DFT results

r²SCAN+rVV10 run on Mo3S4 (R-3) finished: magnetization M = 0.00 μ_B/atom
DFT-r2SCAN run on Y₂(SeO₄)₃ (yttrium(III) selenate) (Pbcn, #60) finished: magnetization M = 0.00 μ_B/atom
DFT-r2SCAN run on Ca2MgIrO6 (P21/c), neutral O vacancy finished: total magnetic moment difference (cell with one vacancy minus perfect cell) = 1.19 μB
DFT-r2SCAN run on YInS3 (Pnma), (100) surface finished: valence band maximum below the vacuum level = 6.34 eV
DFT-r2SCAN run on Rb₂SnSb₂Se₆ (P-3, #147) finished: magnetization M = 0.00 μ_B/atom
DFT-PBEsol run on TiOF (titanium(III) oxyfluoride) (P2₁/c, #14) finished: V/N = 11.1 Å³ per atom
DFT-r2SCAN run on Nb7Rh6 (R-3m), (01-18) surface finished: surface energy = 2.53 J/m2
r²SCAN+U run on Ba₃CdCr₄(PO₄)₈ (P1, #1) finished: bulk modulus B = 57 GPa
the study of adsorption in BEEF-vdW (on RPBE's structures) run on Hf3SiN (Cmcm), (130) surface finished: Bayesian error estimate σ for the adsorption energy of hydrogen (BEEF-vdW) = 0.07 eV
r²SCAN+U run on Y₇ScMo₈F₄₈ (R-3, #148) finished: formation energy per atom = -3.59 eV atom⁻¹
DFT-r2SCAN run on Pr2W3O12 (C2/c) finished: modulus of elasticity in shear = 34 GPa, tensile modulus = 87 GPa
HSE06+D3 run on 3R-Lu₂CCl₂ finished: calculated energy gap = 1.69 eV
DFT-PBEsol run on Ba₇AlTa₁₆O₄₈ (P1, #1) finished: bulk modulus B = 85 GPa
DFT-r2SCAN run on Ca₂₃Ge₄AsO₃₂ (P1, #1) finished: density = 3.57 g/cm^3, energy relative to competing phases = 118 meV atom⁻¹, cohesive energy (E_coh) = 5.46 eV atom⁻¹
r²SCAN+rVV10 run on YSc₂SbTe₃ (P2₁/m, #11) finished: V/N = 30.0 Å³ per atom
DFT-HSE06 run on HfTiSi₄O₁₂ (C2, #5) finished: V/N = 12.2 Å³ per atom
DFT-r2SCAN run on Ru₂VGa(111) (Fm-3m, #225) finished: surface energy = 3.15 J/m2
DFT-r2SCAN run on Sr₂GaTaO₆ (strontium gallium tantalate) (I4/m, #87), neutral V_O, O-rich finished: formation enthalpy = 6.04 eV
DFT-r2SCAN run on Ca3AuSn3 (Imm2), neutral Sn vacancy, Sn-rich finished: formation enthalpy = 1.11 eV
DFT-r2SCAN run on ThHfN2 (R-3m), neutral N vacancy, N-rich finished: formation enthalpy = 4.08 eV
DFT-r2SCAN run on marcasite-type ruthenium diarsenide(001) finished: surface energy = 1.56 J/m2
r²SCAN+rVV10 run on SbTeS₅ (P1, #1) finished: bulk modulus B = 11 GPa
r²SCAN, against HSE06's band edges run on alpha-Y₂TiO₅, Mgᵢ finished: donor level below the CBM = 0.65 eV, deepest defect transition level, from the nearer of the VBM and CBM = 1.13 eV
DFT-r2SCAN run on Mg₂Co₂I (P6₃/mmc, #194) finished: formation energy per atom = -0.10 eV atom⁻¹
r²SCAN+rVV10 run on Ba3Sn2S7 (P21/c) finished: density = 4.20 g/cm^3, energy relative to competing phases = 9 meV atom⁻¹, cohesive energy (E_coh) = 4.49 eV atom⁻¹; vs experiment: density = 4.12 g/cm³ (monoclinic, directly measured density)
DFT-r2SCAN run on LaMn₂P₂ (I4/mmm, #139) finished: bulk modulus B = 79 GPa
an optimally tuned hybrid (PBE-based) run on CaHgO2 (R-3m) finished: tuned SR EXX fraction = 24.7 %, spread Ω of the Wannier function used in the optimal tuning = 1.04 Å²
DFT-r2SCAN run on Ta₂N (tantalum heminitride) (P-3m1, #164) finished: magnetization M = 0.00 μ_B/atom
r²SCAN+rVV10 run on Cd2TeSe (P-4m2), (112) surface finished: surface energy = 0.40 J/m2
DFT-r2SCAN run on W₁₅Ru₄₈Al (Fmm2, #42) finished: modulus of elasticity in shear = 160 GPa, tensile modulus = 413 GPa
HSE06, as a correction to r²SCAN+rVV10 run on BaSr₄O₅(10-110) (R-3m, #166) finished: ionisation energy calculated with HSE06 = 4.49 eV, HSE06 electron affinity of the most stable surface = 0.29 eV
DFT-r2SCAN run on SrAg4In8 (I4/mmm) finished: density = 7.97 g/cm^3, energy relative to competing phases = 28 meV atom⁻¹, cohesive energy (E_coh) = 2.67 eV atom⁻¹, DOS at the Fermi level = 0.30 per eV per atom